Calculated properties

At the r2SCAN+rVV10 level, the P21/c monoclinic phase of ZrO2 with Ti dopants occupying 6.25% of cation sites (epitaxially strained to the (001) plane of the polar phase at -2% biaxial strain, in its own lowest-energy orientation, single Zr30Ti2O64 SQS) shows a mean Bader charge of Ti of 2.35 e, a mean Bader charge of Zr of 2.68 e and a mean Bader charge of O of -1.33 e. At the r2SCAN+rVV10 level, the polar Pca2₁ phase of Hf0.5Zr0.5O2 with 6.25 cat.% Ti ((001) film, -3% biaxial strain, one Hf15Zr15Ti2O64 SQS) shows a mean Bader charge of Ti of 2.35 e, a mean Bader charge of Hf of 2.72 e, a mean Bader charge of Zr of 2.68 e and a mean Bader charge of O of -1.34 e.